Computed values

When orthorhombic CsF5FrMn in Pmmm (lattice fixed to that of FrRbMnF5) is calculated with DFT (PBEsol), the magnetic moment is 0.00 μB per atom.

When rhombohedral Cl6In2KTi in R3 is calculated with PBEsol+SOC, the magnetic moment is 0.10 μB per atom.